Simulation summary

We ran DFT (r2SCAN) on V_O with 2 N substituting for 2 adjacent O, near the amorphous SiO<sub>2</sub>/amorphous InGaZnO<sub>4</sub> interface (within non-crystalline InGaZnO<sub>4</sub>, 2.2 Å from interface no. 1) (remark: one site in one model; a lower structure may be missing; not checked against measurements) and found that its passivation reaction energy (negative if exothermic) exchanging atoms with N2 molecules and O2 molecules (Fermi level at mid-gap of amorphous InGaZnO4) is 8.82 eV.